Within r2SCAN meta-GGA, YPtCu (#63) is found to have a theoretical band-gap energy of 0.00 eV.